| Compound | Symmetry | System | Theory | Remark | Result |
|---|---|---|---|---|---|
| WN | Pm-3m | F trapped at a vacancy of N, F neighboring 4 W and 8 N, vacancy creation included, reference states: F2(g) for added F, elemental nitrogen for removed N | r2SCAN | not checked against measurements | solution energy (without zero-point energy) -1.41 eV; solution energy (with zero-point energy) -1.38 eV |
| added Cu atom in a-W4N | - | starting positions at the largest voids, after relaxation, mean over sites | PBEsol on r2SCAN geometries | not checked against measurements; a learned potential made the glass; the glass settled further at some sites | solution energy (against bulk Cu) 1.09 eV |
| Cu | Fm-3m | He_i center, He(g) → He at the minimum-energy site, 4 Cu in its coordination shell | r2SCAN | not checked against measurements | solution energy (without zero-point energy) 4.16 eV; solution energy (with zero-point energy) 4.24 eV |
| NiSi | Pnma | H trapped at a vacancy of Ni, H coordinated by 1 Ni and 1 Si, vacancy formation energy included, H referenced to H2 gas and removed Ni to elemental Ni | r2SCAN+rVV10 on rescaled r2SCAN geometries | not checked against measurements | solution energy (without zero-point energy) 2.76 eV; solution energy (with zero-point energy from r2SCAN) 2.81 eV |
| carbon-doped oxide (SiCOH) with two CH3 for every three Si (amorphous Si27C18O45H54 model) | - | one He atom, lowest-energy site in one cell, centered 3 Å from the nearest atom of the pristine glass, shortest contact He–H 3.01 Å | rev-vdW-DF2 on r2SCAN+rVV10 geometries | not checked against measurements; the glass is a bond-switching model | solution energy (from the free gas, negative if bound) -0.06 eV |
| H12Si108 model of a-Si:H with 10% H | - | one HF molecule, min.-energy site, 1 cell, d(center–nearest atom) = 2.31 Å in pristine glass, min. contact d(H···H) = 1.51 Å | r2SCAN+rVV10 | not checked against measurements; a learned potential made the glass; for the intact gas, which may also react with the glass | solution energy (from the free gas, negative if bound) -0.37 eV; zero-point correction to the solution energy 0.04 eV |
| CoSi2 | Fm-3m | Ta_Co center | optB86b-vdW on r2SCAN geometries | not checked against measurements | solution energy (against bulk Ta and bulk Co) 3.01 eV |
| Ir | Fm-3m | Ru_Ir center | r2SCAN | not checked against measurements | solution energy (against bulk Ru) -0.19 eV |
| phosphosilicate glass with one P to eight Si (modelled as Si32P4O74) | - | one Cl2 molecule, at one cell's lowest site, centred 2.67 Å from the nearest atom of the undisturbed glass, closest contact Cl to O 2.84 Å | PBE0-D3(BJ) on r2SCAN+rVV10 geometries | not checked against measurements; the glass is a bond-switching model | solution energy (from the free gas, negative if bound) 0.00 eV |
| Rh | Fm-3m | S_i center, lowest-energy site, S coordinated by 6 Rh, relative to gas-phase S2 | r2SCAN | not checked against measurements | solution energy (without zero-point energy) 1.28 eV; solution energy (with zero-point energy) 1.34 eV |
| added Ga atom in a-Si4O5N2 | - | charge q = +3, EF − E_VBM = Eg/2, mean of the per-cell minimum-energy sites | PBEsol on r2SCAN geometries | not checked against measurements; a learned potential made the glass | solution energy (against bulk Ga) 5.25 eV; solution energy (against a free Ga atom) 2.18 eV |
| a-Si4O5N2 | - | one Kr atom, lowest-energy site in one cell, centered 2.86 Å from the nearest atom of the pristine glass, shortest contact Kr–O 2.96 Å | PBE0-D3(BJ) on r2SCAN+rVV10 geometries | not checked against measurements; a learned potential made the glass | solution energy (from the free gas, negative if bound) 0.04 eV |
| an extra In atom in amorphous Al2O3 | - | charge +1, Fermi level at mid-gap, mean over cells' lowest sites | r2SCAN+rVV10 on r2SCAN geometries | not checked against measurements; a learned potential made the glass | solution energy (against bulk In) 1.11 eV; solution energy (against a free In atom) -1.54 eV |
| added Ni atom in a-CaMgSi2O6 | - | charge q = +3, EF − E_VBM = Eg/2, mean of the per-cell minimum-energy sites | r2SCAN+rVV10 on r2SCAN geometries | not checked against measurements; a learned potential made the glass; charge or spin leaves the guest in some cells | solution energy (against bulk Ni) 4.27 eV; solution energy (against a free Ni atom) -0.57 eV |
| TiN | Fm-3m | S trapped at a vacancy of Ti, S coordinated by 2 N, vacancy formation energy included, S referenced to S2 gas and removed Ti to elemental Ti | r2SCAN | not checked against measurements | solution energy (without zero-point energy) 7.68 eV; solution energy (with zero-point energy) 7.73 eV |
| hydrogenated amorphous silicon carbide (SiC:H) with 42% H (modelled as Si40C44H60) | - | one triplet O2 molecule, at one cell's lowest site, centred 2.07 Å from the nearest atom of the undisturbed glass, closest contact O to H 1.97 Å | PBE0-D3(BJ) on r2SCAN+rVV10 geometries | not checked against measurements; the glass is a bond-switching model; the search can miss sites where the gas takes an electron or reacts | solution energy (from the free gas, negative if bound) 0.27 eV |
| Ti2CN | I41/amd | interstitial Mo, an ordered alloy | r2SCAN | not checked against measurements | solution energy (against bulk Mo) 9.97 eV |
| one excess Sn atom in hydrogenated a-SiN at 20 at.% H | - | charge q = +4, EF − E_VBM = Eg/2, mean of the per-cell minimum-energy sites | DD-PBE0 on r2SCAN geometries | not checked against measurements; the glass is a bond-switching model; the guest binds to a flaw of the glass in some cells | solution energy (against a free Sn atom) 4.10 eV |
| one extra Cd atom in 7% F fluorosilicate glass (SiOF) | - | charge 0 e, most stable site in each amorphous cell, cell-averaged | DD-PBE0 on r2SCAN geometries | not checked against measurements; the glass is a bond-switching model | solution energy (against a free Cd atom) 0.25 eV |
| extra Sr atom in OSG (SiCOH) in which one quarter of the bridges are CH2 | - | charge q = +2, EF − E_VBM = Eg/2, mean of the per-cell minimum-energy sites | PBEsol on r2SCAN geometries | not checked against measurements; the glass is a bond-switching model | solution energy (against bulk Sr) -0.98 eV; solution energy (against a free Sr atom) -2.79 eV |
| IrO2 | P42/mnm | F trapped at a vacancy of O, F neighboring 3 Ir and 1 O, vacancy creation included, reference states: F2(g) for added F, elemental oxygen for removed O | r2SCAN+rVV10 on rescaled r2SCAN geometries | not checked against measurements | solution energy (without zero-point energy) 0.10 eV; solution energy (with zero-point energy from r2SCAN) 0.14 eV |
| hydrogenated a-SiCN containing 39 atom % H (Si36N22C28H54 supercell) | - | one Ar atom, lowest-energy site in one cell, centered 2.74 Å from the nearest atom of the pristine glass, shortest contact Ar–H 2.75 Å | PBE0-D3(BJ) on r2SCAN+rVV10 geometries | not checked against measurements; the glass is a bond-switching model | solution energy (from the free gas, negative if bound) -0.21 eV |
| Ta2N | P-31m | Sn_N center, lowest-energy inequivalent site | PBEsol on r2SCAN geometries | not checked against measurements | solution energy (against bulk Sn and N2) 10.38 eV |
| TiAl3 | I4/mmm | Hf on Ti's site | PBEsol on r2SCAN geometries | not checked against measurements | solution energy (against bulk Hf and bulk Ti) 0.12 eV |